InAs/Ga0.375In0.625As heterojunction, coherently strained to (001)-oriented InP by HSE06+SOC -> CBO (Ga0.375In0.625As relative to InAs) 0.103 eV, VBO (InAs relative to Ga0.375In0.625As) 0.115 eV, computed bandgap of InAs 0.319 eV, computed bandgap of Ga0.375In0.625As 0.536 eV
GaSb/In0.375Ga0.625As0.8125Sb0.1875 heterojunction, coherently strained to (001)-oriented GaSb by HSE06+SOC -> CBO (In0.375Ga0.625As0.8125Sb0.1875 relative to GaSb) -0.747 eV, VBO (GaSb relative to In0.375Ga0.625As0.8125Sb0.1875) 0.243 eV, computed bandgap of GaSb 0.589 eV, computed bandgap of In0.375Ga0.625As0.8125Sb0.1875 0.0851 eV
GaN/Ga0.9375In0.0625N heterojunction, coherently strained to (10−10)-oriented GaN by HSE06+SOC -> CBO (Ga0.9375In0.0625N relative to GaN) -0.156 eV, computed bandgap of GaN 3.22 eV, computed bandgap of Ga0.9375In0.0625N 2.99 eV
GaSb/Cd0.625Mg0.375S0.1875Se0.8125 heterojunction, coherently strained to (110)-oriented GaSb by HSE06+SOC (remark: this method failed a lab check: barrier for electrons) -> CBO (Cd0.625Mg0.375S0.1875Se0.8125 relative to GaSb) -0.398 eV
In0.5Al0.125Ga0.375P/Mg0.4375Zn0.5625Se heterojunction, coherently strained to (110)-oriented Ge by HSE06+SOC (remark: this method failed a lab check: barrier for electrons) -> CBO (Mg0.4375Zn0.5625Se relative to In0.5Al0.125Ga0.375P) -0.0217 eV
β-Al0.5In0.25Ga1.25O3/β-In0.5Al0.5GaO3 heterojunction, coherently strained to (001)-oriented β-Al0.5In0.25Ga1.25O3 by a dielectric-dependent hybrid+SOC -> CBO (β-In0.5Al0.5GaO3 relative to β-Al0.5In0.25Ga1.25O3) -0.212 eV, computed bandgap of β-Al0.5In0.25Ga1.25O3 5.11 eV, computed bandgap of β-In0.5Al0.5GaO3 4.79 eV
InP/In0.5Ga0.5As0.9375P0.0625 heterojunction, coherently strained to (001)-oriented In0.375Ga0.625As by HSE06+SOC -> CBO (In0.5Ga0.5As0.9375P0.0625 relative to InP) -0.230 eV, VBO (InP relative to In0.5Ga0.5As0.9375P0.0625) -0.403 eV, computed bandgap of InP 1.40 eV, computed bandgap of In0.5Ga0.5As0.9375P0.0625 0.770 eV
Bi0.5Y0.5ScO3/AgNb0.75Ta0.25O3 heterojunction, coherently strained to (001)-oriented SrTiO3 by a dielectric-dependent hybrid+SOC (remark: this method failed a lab check: barrier for electrons) -> CBO (AgNb0.75Ta0.25O3 relative to Bi0.5Y0.5ScO3) -1.99 eV
Ge0.78125Si0.21875/Ge heterojunction, coherently strained to (001)-oriented Ge0.90625Sn0.09375 by HSE06+SOC -> CBO (Ge relative to Ge0.78125Si0.21875) 0.0460 eV, VBO (Ge0.78125Si0.21875 relative to Ge) -0.113 eV, computed bandgap of Ge0.78125Si0.21875 0.573 eV, computed bandgap of Ge 0.506 eV
Zn0.4375Cd0.5625S/Cd0.25Mg0.75S on GaAs(001) by HSE06+SOC -> CBO (Cd0.25Mg0.75S relative to Zn0.4375Cd0.5625S) 0.618 eV, VBO (Zn0.4375Cd0.5625S relative to Cd0.25Mg0.75S) 0.577 eV, computed bandgap of Zn0.4375Cd0.5625S 2.51 eV, computed bandgap of Cd0.25Mg0.75S 3.71 eV
Ga0.5625In0.4375As/Ga0.8125Al0.1875As heterojunction, coherently strained to (001)-oriented GaAs by HSE06+SOC -> CBO (Ga0.8125Al0.1875As relative to Ga0.5625In0.4375As) 0.480 eV, VBO (Ga0.5625In0.4375As relative to Ga0.8125Al0.1875As) 0.269 eV, computed bandgap of Ga0.5625In0.4375As 0.784 eV, computed bandgap of Ga0.8125Al0.1875As 1.53 eV
Al0.625Ga0.375As0.3125Sb0.6875/In0.625Al0.25Ga0.125As heterojunction, coherently strained to (001)-oriented InP by HSE06+SOC -> CBO (In0.625Al0.25Ga0.125As relative to Al0.625Ga0.375As0.3125Sb0.6875) -0.805 eV, VBO (Al0.625Ga0.375As0.3125Sb0.6875 relative to In0.625Al0.25Ga0.125As) 0.450 eV, computed bandgap of Al0.625Ga0.375As0.3125Sb0.6875 1.28 eV, computed bandgap of In0.625Al0.25Ga0.125As 0.924 eV